DFT results

V3Si (Pm-3n), randomly placed V vacancies, 6.2 per 100 lattice sites, or 8% of the V sites | DFT-PBEsol | typical dNN(Si–Si): 3.92 Å | typical interatomic distance from silicon to the closest vanadium atom: 2.53 Å | typical dNN(V–V): 2.31 Å
a-Ta48Si12N40, melt-quenched | DFT-PBEsol (remark: a learned potential made the glass) | Si-to-closest-Si separation (typ.): 2.62 Å | typical Si–N distance (closest N to each Si): 2.96 Å | typical Si–Ta distance (closest Ta to each Si): 2.57 Å | N-to-closest-N separation (typ.): 2.64 Å | typical N–Ta distance (closest Ta to each N): 2.05 Å | Ta-to-closest-Ta separation (typ.): 2.87 Å
NTa (Fm-3m), randomly distributed substitutional Si on Ta sites, 12.0 per 100 lattice sites, or 24% of the Ta sites | DFT-PBEsol (remark: the perfect host distorts too; many defects may have changed form on relaxing) | typical dNN(Si–Si): 2.80 Å | typical interatomic distance from silicon to the closest tantalum atom: 2.94 Å | typical interatomic distance from silicon to the closest nitrogen atom: 1.78 Å | typical dNN(Ta–Ta): 2.85 Å | typical interatomic distance from tantalum to the closest nitrogen atom: 2.15 Å | typical dNN(N–N): 2.62 Å
Mo3Si (Pm-3n), chemical (antisite) disorder, long-range order parameter 0.89, where 1 is ordered and 0 random | DFT-PBEsol | typical dNN(Si–Si): 4.18 Å | typical interatomic distance from silicon to the closest molybdenum atom: 2.69 Å | typical dNN(Mo–Mo): 2.42 Å
Ir (Fm-3m), randomly distributed substitutional Si on Ir sites, 12.0 per 100 lattice sites | DFT-PBEsol | typical dNN(Si–Si): 2.94 Å | typical interatomic distance from silicon to the closest iridium atom: 2.51 Å | typical dNN(Ir–Ir): 2.66 Å
Cu (Fm-3m), randomly placed Si atoms on Cu sites, 12.0 per 100 lattice sites | DFT-PBEsol | typical dNN(Si–Si): 2.72 Å | typical interatomic distance from silicon to the closest copper atom: 2.46 Å | typical dNN(Cu–Cu): 2.50 Å
SiTi (Pnma), vacancies created by randomly removing Si atoms, 12.0 per 100 lattice sites, or 24% of the Si sites | DFT-PBEsol (remark: the lattice partly rebuilt itself on relaxing; a cell changed shape, which a film might not allow; not fully relaxed) | typical dNN(Si–Si): 2.36 Å | typical interatomic distance from silicon to the closest titanium atom: 2.50 Å | typical dNN(Ti–Ti): 2.99 Å
IrSi (Pnma), randomly distributed substitutional Ir on Si sites, 3.0 per 100 lattice sites, or 6% of the Si sites | DFT-PBEsol (remark: a cell changed shape, which a film might not allow) | typical dNN(Si–Si): 2.71 Å | typical interatomic distance from silicon to the closest iridium atom: 2.39 Å | typical dNN(Ir–Ir): 2.78 Å
Ni2Si (Pnma), randomly distributed substitutional Ni on Si sites, 6.2 per 100 lattice sites, or 19% of the Si sites | DFT-PBEsol | typical dNN(Si–Si): 3.01 Å | typical interatomic distance from silicon to the closest nickel atom: 2.29 Å | typical dNN(Ni–Ni): 2.41 Å
RhSi (Pnma), vacancies created by randomly removing Si atoms, 3.0 per 100 lattice sites, or 6% of the Si sites | DFT-PBEsol | typical dNN(Si–Si): 2.64 Å | typical interatomic distance from silicon to the closest rhodium atom: 2.40 Å | typical dNN(Rh–Rh): 2.85 Å